Simulation summary

Within DFT-r2SCAN, the lanthanum tantalum niobium germanide LaTaNbGe2 (I-4m2) is found to have a volume-normalised absorption cross-section of a small spherical particle in water over 400–700 nm of 12 μm²/μm³ and a volume-normalised absorption cross-section of a small spherical particle in water over 700–1350 nm of 4.3 μm²/μm³.
La5PdZn4 (P4/mmm) was studied in DFT-r2SCAN, where its 450 nm reflectance equals 59 %, its 550 nm reflectance equals 58 %, its 633 nm reflectance equals 57 % and its 650 nm reflectance equals 57 %.
Within DFT-r2SCAN, Mg3Pt2Cu intermetallic (Cmmm) is found to have a mean Bader charge on magnesium atoms of 1.61 e, a mean Bader charge on platinum atoms of -1.97 e and a mean Bader charge on copper atoms of -0.88 e.
the lanthanum ruthenium carbide LaRuC2 (Cmcm) was studied in DFT-r2SCAN, where its C44 equals 41.9 GPa, its C55 equals 109 GPa and its C66 equals 62.1 GPa.
Within r²SCAN+U+rVV10, the rubidium thallium vanadium chloride RbTl2VCl6 (R-3) is found to have an in-plane (ab) hole effective mass of 3.7 m_e and a mh* along c of 20 m_e.
Within r²SCAN+rVV10, C9H12BNO4 (P21) is found to have a shortest H–O bond length of 0.97 Å, a shortest H–N bond length of 1.03 Å, a shortest C–H bond length of 1.08 Å, a shortest C–O bond length of 1.25 Å, a shortest B–O bond length of 1.35 Å and a nearest-neighbour C–C distance of 1.39 Å.
Within r²SCAN shifted to the HSE06 gap, wurtz-stannite Ag2CdSiS4 is found to have a zero-frequency electronic refractive index of 2.36, an optical dielectric constant of 5.55, an optical constant n at 589 nm of 2.49, a static electronic birefringence of 0.069, a double refraction for 589 nm light of 0.072 and an energy at which direct absorption first reaches 1 per micrometre of 2.64 eV.
Within r²SCAN+rVV10, the strontium magnesium oxide Sr3MgO (Pm-3m) is found to have an Im ε_inter at ħω = 0.5 eV of 37, an Im ε_inter at ħω = 0.75 eV of 15, an Im ε_inter at ħω = 1 eV of 7.8, an Im ε_inter at ħω = 1.25 eV of 6.9, an Im ε_inter at ħω = 1.5 eV of 6.5 and an Im ε_inter at ħω = 2 eV of 7.6.
Li10B14O25Br2 (F23) was studied in DFT-r2SCAN, where its energy above the ground-state hull equals 0.0 meV/atom, its E_coh equals 5.98 eV per atom and its mass per unit volume equals 2.89 g/cc.
AgPb2HCl6 (P21/c) was studied in r²SCAN+rVV10, where its normalized first moment of the occupied H 1s projected density of states about the VBM equals -6.11 eV, its Cl 3p orbital occupancy per atom equals 5.5 and its normalized first moment of the occupied Cl 3p projected density of states about the VBM equals -2.35 eV.
Zr3Rh2Ag intermetallic (P4/mmm) was studied in DFT-r2SCAN, where its CIELAB lightness L* equals 76, its a* equals 9, its yellowness (b*) equals 22 and its chroma in the CIE L*a*b* colour space equals 23.
Within r²SCAN+U, the sodium indium uranium iodide NaIn2UI6 (R3) is found to have a magnetisation μ0M of 0.077 T.